DFT results

r²SCAN predicts that BaRhIn5 (space group #123) has an average Bader volume of Ba of 25.2 Å³, an average Bader volume of Rh of 22.9 Å³ and an average Bader volume of In of 26.7 Å³.

r²SCAN gives SrLaPt2 (space group #123) an average Bader volume of Sr of 18.7 Å³, an average Bader volume of La of 19.9 Å³ and an average Bader volume of Pt of 30.1 Å³.

r²SCAN predicts that Sc4PbC2Bi (space group #187) has an average Bader volume of Sc of 11.1 Å³, an average Bader volume of Pb of 34.5 Å³, an average Bader volume of C of 18.9 Å³ and an average Bader volume of Bi of 33.8 Å³.

r²SCAN gives Ir2Al2Si (space group P-3m1) an average Bader volume of Ir of 26.8 Å³, an average Bader volume of Al of 5.5 Å³ and an average Bader volume of Si of 10.4 Å³.

r²SCAN predicts that CrMnFeSi (space group #216) has an average Bader volume of Cr of 9.3 Å³, an average Bader volume of Mn of 10.8 Å³, an average Bader volume of Fe of 11.2 Å³ and an average Bader volume of Si of 11.9 Å³.

r²SCAN gives Mg3Ag8 (space group #12) an average Bader volume of Mg of 6.2 Å³ and an average Bader volume of Ag of 21.7 Å³.

r²SCAN gives YNi3Ga4 (space group P4/mmm) an average Bader volume of Y of 15.4 Å³, an average Bader volume of Ni of 15.9 Å³ and an average Bader volume of Ga of 15.4 Å³.

r²SCAN predicts that MgZrAs2 (space group #166) has an average Bader volume of Mg of 6.2 Å³, an average Bader volume of Zr of 14.2 Å³ and an average Bader volume of As of 31.5 Å³.

r²SCAN gives AcHfIrO6 (space group #149) an average Bader volume of Ac of 22.8 Å³, an average Bader volume of Hf of 10.0 Å³, an average Bader volume of Ir of 11.4 Å³ and an average Bader volume of O of 14.8 Å³.

r²SCAN predicts that Zn2Ga5 (space group C2/c) has an average Bader volume of Zn of 15.7 Å³ and an average Bader volume of Ga of 17.7 Å³.

r²SCAN predicts that Sc5PtGa4 (space group #123) has an average Bader volume of Sc of 11.7 Å³, an average Bader volume of Pt of 26.8 Å³ and an average Bader volume of Ga of 24.8 Å³.

r²SCAN predicts that Hf3V4Fe2 (space group #2) has an average Bader volume of Hf of 15.4 Å³, an average Bader volume of V of 14.4 Å³ and an average Bader volume of Fe of 17.8 Å³.

r2SCAN+rVV10 predicts that LiTl2AgTe2 (space group #72) has an average Bader volume of Li of 3.9 Å³, an average Bader volume of Tl of 32.5 Å³, an average Bader volume of Ag of 21.0 Å³ and an average Bader volume of Te of 40.4 Å³.

r2SCAN+rVV10 predicts that Cs2Pd3Se4 (space group #69) has an average Bader volume of Cs of 36.4 Å³, an average Bader volume of Pd of 20.2 Å³ and an average Bader volume of Se of 30.1 Å³.

r2SCAN+rVV10 gives KInBrCl (space group P4mm) an average Bader volume of K of 22.6 Å³, an average Bader volume of In of 31.7 Å³, an average Bader volume of Br of 39.3 Å³ and an average Bader volume of Cl of 38.2 Å³.

r²SCAN predicts that Y4Pd2Ag (space group #166) has an average Bader volume of Y of 18.2 Å³, an average Bader volume of Pd of 36.2 Å³ and an average Bader volume of Ag of 27.2 Å³.

r²SCAN predicts that CaAlSiO4F (space group #15) has an average Bader volume of Ca of 11.5 Å³, an average Bader volume of Al of 3.1 Å³, an average Bader volume of Si of 2.8 Å³, an average Bader volume of O of 14.4 Å³ and an average Bader volume of F of 11.1 Å³.

r²SCAN gives CaMg2Cu (space group #129) an average Bader volume of Ca of 15.9 Å³, an average Bader volume of Mg of 18.3 Å³ and an average Bader volume of Cu of 40.7 Å³.

r²SCAN predicts that Y3NCl6 (space group #2) has an average Bader volume of Y of 14.1 Å³, an average Bader volume of N of 15.6 Å³ and an average Bader volume of Cl of 29.5 Å³.

r2SCAN+rVV10 gives Sr3P2 (space group #206) an average Bader volume of Sr of 23.6 Å³ and an average Bader volume of P of 53.8 Å³.

r²SCAN gives YCoGe (space group #62) an average Bader volume of Y of 15.2 Å³, an average Bader volume of Co of 16.3 Å³ and an average Bader volume of Ge of 22.1 Å³.

r2SCAN+U gives SrMnIrO6 (space group P312) an average Bader volume of Sr of 17.5 Å³, an average Bader volume of Mn of 6.6 Å³, an average Bader volume of Ir of 10.8 Å³ and an average Bader volume of O of 14.2 Å³.

r²SCAN gives Pd3BiP (space group #74) an average Bader volume of Pd of 18.2 Å³, an average Bader volume of Bi of 24.4 Å³ and an average Bader volume of P of 14.4 Å³.

r²SCAN predicts that SrMgCuZn2 (space group #44) has an average Bader volume of Sr of 19.7 Å³, an average Bader volume of Mg of 8.3 Å³, an average Bader volume of Cu of 25.6 Å³ and an average Bader volume of Zn of 25.5 Å³.